When V5MoFe4 [No. 123] is calculated with r²SCAN (remark: doubtful; without LO-TO splitting), the ω_max(Γ) is 302 cm^-1.
When WRu6Al5 [No. 65] is calculated with PET-OMat-S (machine-learned potential) (remark: without LO-TO splitting), the ω_max(Γ) is 346 cm^-1.
We ran r2SCAN+D3(BJ) on C18Br6 [No. 43] (remark: without LO-TO splitting) and found that its ω_max(Γ) is 2216 cm^-1.
We ran MACE-MPA-0 (machine-learned potential) on MgAlInSiO6 [No. 146] (remark: without LO-TO splitting) and found that its ω_max(Γ) is 711 cm^-1.
We ran PET-MAD-S 1.6+D3(BJ) (machine-learned potential) on Zn2Hg4SSe5 [No. 156] (remark: without LO-TO splitting) and found that its ω_max(Γ) is 305 cm^-1.
We ran r²SCAN on K2UO4 [No. 139] (+3% (100) biaxial strain) (remark: without LO-TO splitting) and found that its ω_max(Γ) is 676 cm^-1.
When BeRuSi [No. 107] is calculated with SevenNet-l3i5+D3(BJ) (machine-learned potential) (remark: without LO-TO splitting), the ω_max(Γ) is 540 cm^-1.
When CdSiO3 [P21/c] (+1% uniaxial strain along [010]) is calculated with r²SCAN (remark: without LO-TO splitting), the ω_max(Γ) is 1112 cm^-1.
We ran HSE on Pt2Ga2Sn [No. 164] (remark: without LO-TO splitting) and found that its ω_max(Γ) is 211 cm^-1.
When Cu2In3Sn [No. 65] is calculated with GGA-PBEsol (remark: without LO-TO splitting), the ω_max(Γ) is 154 cm^-1.
We ran r²SCAN on a sheet of B2NP (remark: without LO-TO splitting) and found that its ω_max(Γ) is 1182 cm^-1.
We ran HSE on BaMgAl3 [No. 119] (remark: without LO-TO splitting) and found that its ω_max(Γ) is 316 cm^-1.